DFT results

* NbBa5N4F2 [Amm2, No. 38], O_{N} (4-fold site), 1 of 16 replaced: DFT-r2SCAN ΔE_sub -2.86 eV
* WMoGe4 [P4/mmm], (110) surface, 11.7 Å film: HSEsol density of states within about 0.2 eV of the Fermi energy 0.440 states/eV per atom
* PuSrO4 [R-3m, No. 166]: DFT-PBEsol unit-cell parameter a 3.890 Å, c-axis lattice parameter 18.19 Å, ρ_calc 8.268 g/cc, mean nearest-neighbour distance 2.154 Å, shortest interatomic distance d_min 1.946 Å; vs measured: density 7.72 g/cm³ (rhombohedral)
* AlVSc2O6 [R3, No. 146], N_{O} (site 2 of 2), doped with 16.7% nitrogen: PBEsol+U total magnetic moment per cell 1 μB, max. atomic spin moment ms 0.728 μB